## monoclinic HfO2(-111) after fluorination to a coverage of 18.3 F/nm², one impact of a neutral 15 eV Ar atom, incident along the normal, aimed at a point 0.1 Å from the highest Hf atom, on a line that passes 0.54 Å from F 1.8 Å above the top and 0.10 Å from Hf at the top, slab at 0 K
RPBE on r²SCAN geometries results
remark: not checked against measurements; one trajectory, not a mean
net impact-induced energy change after slab relaxation, counting departed species at rest and taking the unimpacted slab plus free projectile as zero: 1.01 eV

## bare Si(100), with buckled dimers (p(2×2)), one impact of a neutral 5 eV F atom, incident along the normal, on a line that passes 1.79 Å from Si at the top and 0.84 Å from Si 1.4 Å below the top, slab at 0 K
DFT-r2SCAN results
remark: not checked against measurements; one trajectory, not a mean
lasting energy change (of the relaxed slab holding the F and whatever left it, at rest, over the untouched slab and the free projectile): -0.83 eV